Simulation summary

Crystal, Case, Theory, Remark, C_Q(¹⁷O) [MHz], Quadrupolar asymmetry
amorphous InGaZnO4 of low density (5.24 g/cm³), "O atom (bonded to 1 In, 1 Ga and 1 Zn at 1.82 to 2.02 Å), defect-free, quenched sample 5", r²SCAN, such values missed their lab check; a learned potential made the glass, 5.31, 0.61